Simulation summary

With r2SCAN+rVV10, we obtain for KHgScCl6 in P-31c an electron density of states mass of 2.8 m_e, an effective density of conduction states at 300 K of 1.1e+20 per cm³, a distance to the next conduction band of 0.00 eV, a hole mass of 9.9 m_e, a hole density of states mass of 20 m_e and an effective density of valence states at 300 K of 2.2e+21 per cm³.
Calculations on RaCuFeF7 in C2 with r2SCAN+U yield an electron density of states mass of 14 m_e, an effective density of conduction states at 300 K of 1.4e+21 per cm³, a distance to the next conduction band of its spin of 0.00 eV, a hole mass of 13 m_e, a hole density of states mass of 9.9 m_e and an effective density of valence states at 300 K of 7.8e+20 per cm³.